Simulation summary

## substitutional N at the O site in a-InGaZnO with In:Ga:Zn = 3:1:2, at an O site originally bonded to Zn at 1.94 Å, Ga at 1.95 Å, Zn at 2.06 Å, In at 2.24 Å, Fermi level at the conduction band minimum, against ½N2 and ½O2
r2SCAN results
remark: a learned potential made the glass; not checked against measurements, and a related check on crystals missed; one site in one model; may include the glass's own relaxation
formation energy in charge state +1: 4.85 eV
formation energy in charge state -1: 3.71 eV

## O vacancy near the interface of monoclinic HfO$_{2}$(001) on amorphous SiO$_{2}$, 1.5 Å into the monoclinic HfO2 from interface 1, at a site bonded to 3 Hf, Fermi level at the VBM of monoclinic HfO2, against O2 molecules
HSE06 results
remark: one site in one model; not checked against measurements
defect formation energy in charge state +2: -0.52 eV
defect formation energy in charge state +1: 2.87 eV
defect formation energy in charge state 0: 6.85 eV
defect formation energy in charge state -1: 12.28 eV
defect formation energy in charge state -2: 18.18 eV

## self-trapped holes (a peroxide at charge +2) in amorphous InGaZnO4 of low density (4.75 g/cm³), on atoms within a few Å of an O site at the top of the valence band, originally bonded to Zn at 1.91 Å, Zn at 1.98 Å, In at 2.06 Å, Fermi level at the conduction band minimum, against the perfect film
DD-PBE0 results
remark: a learned potential made the glass; not checked against measurements, and a related check on crystals missed; a single hole may be bound too weakly; one site in one model
formation energy in charge state +1: 2.51 eV

## interstitial oxygen in amorphous Ga$_{2}$O$_{3}$, site whose q = 0 relaxed structure is a peroxide, Ga–O distances 1.89 and 2.02 Å to one O and 1.88 and 2.05 Å to its partner, n-type limit with E$_{F}$ at the CBM, ½O$_{2}$ reservoir
DD-PBE0 results
remark: a learned potential made the glass; not checked against measurements, and a related check on crystals missed; one site in one model
formation energy in charge state 0: 1.51 eV
formation energy in charge state -2: -3.04 eV